First-principles data

clean GaN(10-10), reaction N2H4(g) → NH2* + NH2* (dissociative adsorption; NH2 goes to the Ga atom and NH2 to the N atom) at two top atoms that surface each other across a trough (bare Ga and bare N), 1.32 nm² cell by ωB97M-V//r²SCAN+rVV10 (remark: r2SCAN+rVV10 missed its lab check on barriers) → activation energy from the adsorbed state 2.97 eV, ETS − E(separated reactants) 0.86 eV, activation energy of the reverse reaction 2.50 eV
monoclinic InGaZnO4 (indium gallium zinc oxide) (space group P2/m, No. 10), vacancy on the indium sublattice, Ga and Zn ordered in rows, charge -1, spin 1, on the In site with 6 O at a mean 2.19 Å, about C2h symmetry, nucleus: O with 1 Zn at 2.02 Å and 2 In at 2.23 Å, with the most spin, mean of 2 alike by r²SCAN on HSE06 geometries (remark: this charge is never the stable one; in a test radical the isotropic part was over 25% off the all-electron value) → isotropic part of the ¹⁷O hyperfine tensor -47.2 MHz, ¹⁷O anisotropic hfi parameter (A∥ − a)/2 -58.8 MHz
a-Al2O3 with an OH site density of 7.2 sites/nm², WCl5 adsorbed on a full inhibitor layer of (dimethylamino)trimethylsilane (bound by SiMe3(NMe2) + H* → SiC3H9* + C2H7N; 2.7 per nm²), less one molecule per cell,, 1.11 nm² supercell by transition-state theory on HSE06-D3(BJ)//r²SCAN+rVV10 (remark: not checked against measurements; one patch of a glass that a learned potential made; the slab has a lower form; with estimated vibrations) → Arrhenius activation energy for molecular desorption (400 °C) 1.60 eV, base-10 logarithm of the rate constant for desorption of the intact molecule in s⁻¹ at 250 °C 2.7, base-10 logarithm of the rate constant for desorption of the intact molecule in s⁻¹ at 400 °C 6.1, base-10 logarithm of the rate constant for desorption of the intact molecule in s⁻¹ at 550 °C 8.3
aqueous cleavage of the Si-Ge bond of Si(OSiH3)2(GeH3)-GeH3 (a cluster model of SiGe under its native oxide) by HF, 1 M etchant, 3 more waters treated explicitly, associative channel by ωB97M-V/SMD//B3LYP-D4 (remark: this method missed its lab check; ωB97M-V's barriers for Ge and SiGe are far above those from measured etch rates) → ΔE‡_elec(gas) contribution to ΔG‡ (25 °C) 74.8 kJ mol⁻¹, solvation contribution to the Gibbs free energy of activation (implicit solvent, 25 °C) -73.0 kJ mol⁻¹, ΔZPVE term in ΔG‡ (25 °C) 5.5 kJ mol⁻¹, thermal correction to ΔH‡ at 25 °C (ZPE not included) -1.8 kJ mol⁻¹, entropy term (-TΔS) of the free energy barrier at 25 °C 59.7 kJ mol⁻¹
a-HfO2 with an OH site density of 6.7 sites/nm², reaction O-H* + HfCp(NMe2)3 → O-Hf(C5H5)(NMe2)2* + HNMe2 (HfCp(NMe2)3 = (cyclopentadienyl)tris(dimethylamido)hafnium) at a full inhibitor layer of aniline (bound by aniline + OH* → C6H6N* + H2O; 4.2 per nm²), 1.19 nm² slab cell, gas phase at 10 Pa by transition-state theory on ωB97M-V//r²SCAN+rVV10 (remark: not checked against measurements; a surface atom is drawn up, over an unknown barrier; an unconfirmed saddle; one patch of a glass that a learned potential made; with estimated vibrations) → Arrhenius activation energy Ea with the adsorbed state as initial state, T = 250 °C 2.31 eV, log10[k(250 °C)/s⁻¹] for the adsorbed precursor state reacting -14.1, log10 of the reaction probability at 250 °C -26.2
solid C9H27B3N6 (SMILES CN(C)B1N(C)B(N(C)C)N(C)B(N(C)C)N1C), molecular crystal, SG P-1, 2 f.u./primitive cell by r²SCAN-D4//rev-vdW-DF2 (remark: the same calculation in rev-vdW-DF2 missed its lab check on differences between like compounds) → sublimation energy at 0 K without ZPE 108.1 kJ mol⁻¹, approximate solid-to-gas enthalpy change at 298 K (static energy change − 2RT) 103.2 kJ mol⁻¹, static sublimation energy (D4 dispersion term only) 70.5 kJ mol⁻¹
wurtzite Al0.83Sc0.17N with O on 12.5% of the anion sites and compensating vacancies on 4.17% of the cation sites, stress-free, one quasi-random Al38Sc8N42O6 cell, single domain by r²SCAN (remark: not checked against measurements) → 33 component of the piezoelectric stress tensor e 2.20 C m⁻², 31 component of the piezoelectric stress tensor e -0.79 C m⁻², 15 component of the piezoelectric stress tensor e -0.26 C m⁻², e31,f piezoelectric coefficient of a substrate-clamped film -1.84 C m⁻²
a-SiO2 with an OH site density of 4.1 sites/nm², reaction O-H* + HfCp(NMe2)3 → O-Hf(C5H5)(NMe2)2* + HNMe2 (HfCp(NMe2)3 = (cyclopentadienyl)tris(dimethylamido)hafnium) at a full inhibitor layer of trimethoxy(phenyl)silane (bound by SiPh(OMe)3 + H* → SiC8H11O2* + CH4O; 2.1 per nm²), less one molecule per cell,, 1.45 nm² slab cell, gas phase at 10 Pa by transition-state theory on HSE06-D3(BJ)//r²SCAN+rVV10 (remark: not checked against measurements; one patch of a glass that a learned potential made; the reference layer relaxed to a lower form; the slab has a lower form; with estimated vibrations) → log10 of the net turnover frequency in s⁻¹ at 150 °C, neglecting competing reactions 4.1, log10 of the net turnover frequency in s⁻¹ at 250 °C, neglecting competing reactions 4.0, log10 of the net turnover frequency in s⁻¹ at 350 °C, neglecting competing reactions 3.2
diamond cubic Si (space group Fd-3m), B on Si's site next to a vacancy of Si, charge 0, Cs symmetry, atom: the defect's B, with 3 Si as neighbours by r²SCAN → on-site force constant along the stiffest axis (all other atoms fixed) 16.0 eV/Å², middle eigenvalue of the on-site force-constant matrix with all other atoms held fixed 15.9 eV/Å², self-force constant along the softest principal axis with the rest of the lattice frozen 5.31 eV/Å²
a single Ru adatom on Ta(110) with Au in a quarter of its top layer by transition-state theory on r²SCAN+rVV10 (remark: not checked against measurements; the added element's arrangement is assumed; the prefactor is assumed, and may be tenfold off) → rate per path of the adatom exchange mechanism with a surface-layer atom at 25 °C 0.018 s⁻¹, rate per path of the adatom exchange mechanism with a surface-layer atom at 100 °C 12 s⁻¹, rate per path of the adatom exchange mechanism with a surface-layer atom at 250 °C 21000 s⁻¹, rate per path of the adatom exchange mechanism with a surface-layer atom at 400 °C 1.3e+06 s⁻¹
a-In2O3, O atom (bonded to 4 In; 3.14 Å from the defect) at interstitial H (charge -1; as a hydroxyl; nearest metals In at 2.2 Å, In at 2.4 Å, In at 2.5 Å, In at 3.0 Å and In at 3.4 Å) by r²SCAN (remark: such values missed their lab check; a learned potential made the glass; it may ionize in a larger cell; metals trap two of the electrons, and in HSE06 such forms are almost never as stable as charge +1) → ¹⁷O quadrupole coupling constant (C_Q) -3.28 MHz, asymmetry parameter of the nuclear quadrupole interaction 0.26
dissociative electron attachment to gas-phase GeH2FCl yielding GeH2F⁻ + Cl by r²SCAN-D4//ωB97X-D3(BJ) (remark: not checked against measurements) → 0 K thermochemical threshold energy 2.19 eV
alpha-germanium, palladium on a lattice site, defect conc. 1E20/cm³, charge 0 by PBEsol (partly with r²SCAN force constants) + T-matrix and Boltzmann transport (remark: the same calculation in r2SCAN missed its lab check; the change in the bonds probably reaches beyond the atoms calculated; rough, as its electronic state depends on the k-points; the host's gap nearly or wholly closes in this functional; rough, as an atom is too loosely held to be harmonic; the force constants are rough) → mean phonon relaxation rate due to defect scattering at 0.5 THz 120 ns⁻¹, mean phonon relaxation rate due to defect scattering at 1 THz 51 ns⁻¹, mean phonon relaxation rate due to defect scattering at 1.5 THz 30 ns⁻¹, mean phonon relaxation rate due to defect scattering at 2 THz 71 ns⁻¹, mean phonon relaxation rate due to defect scattering at 3 THz 77 ns⁻¹, mean phonon relaxation rate due to defect scattering at 4 THz 18 ns⁻¹
gas-phase electron-impact dissociative ionization SeCl(SH) + e⁻ → Cl⁺ + Se(SH) + 2e⁻ by PBE0-D3(BJ)//ωB97X-D3(BJ) (remark: not checked against measurements) → 0 K thermochemical threshold energy 15.39 eV
hydroxylated monoclinic ZrO2(-111), with 4.5 bridging OH per nm², reaction (O)2Zr(NEtMe)2* + H2O → (O)2Zr(NEtMe)(OH)* + HNEtMe (co-reactant's ligand exchange; following O-H* + Zr(NEtMe)4 → O-Zr(NEtMe)3* + HNEtMe and then O-H* + O-Zr(NEtMe)3* → (O)2Zr(NEtMe)2* + HNEtMe; the grafted Zr is bonded to four O of the surface), 1.33 nm² cell by rev-vdW-DF2//r²SCAN+rVV10 (remark: not checked against measurements; the reference surface relaxed to a lower form) → adsorption energy of the reactant before it reacts (negative values mean binding) -1.24 eV, energy of the separated products relative to the separated reactants 0.71 eV, energy of the separated products relative to the separated reactants, at the best site found -0.43 eV, energy of reaction from isolated reactants to adsorbed products, before any product desorbs -1.13 eV, desorption energy of the volatile product 1.84 eV
thermal ALD of Mo on Mo(110) from MoO2Cl2, then NH3, then H2, doses: 10 Pa for 2 s then 100 Pa for 10 s then 100 Pa for 10 s, with 5 s purges by a mean-field microkinetic model on optB88-vdW//rev-vdW-DF2 (worse than guessing on published processes) (remark: this model missed its lab check; saturation is unsure, as dense layers rebuild the surface; no growth of Mo, with solid MoN favoured; that may be false, as this functional puts deposition too far uphill) → net Mo loading per cycle at T = 100 °C 0.00 atoms/nm², net Mo loading per cycle at T = 200 °C 0.00 atoms/nm², net Mo loading per cycle at T = 300 °C 0.00 atoms/nm²